C transport along the coincidence interface of Cu(111) with W(110), surface cell ratio 10:8, misorientation 5.3°, W strain ε1 = -0.3%, ε2 = -2.3% / r²SCAN (remark: this method missed its lab check; an idealized interface) / Em(C_i) along [-101]: 1.33 eV / Em(C_i) along [1-21]: 1.26 eV
C diffusion along the coincidence interface of Rh(111) with bcc Ta(110), surface cell ratio 6:5, misorientation 19.5°, Ta strain ε1 = -0.4%, ε2 = -2.4% / PBEsol (remark: the same calculation in r2SCAN missed its lab check; an idealized interface; the defect probably lies lower away from the interface) / Em(C_i) along [-101]: 0.77 eV / Em(C_i) along [1-21]: 0.77 eV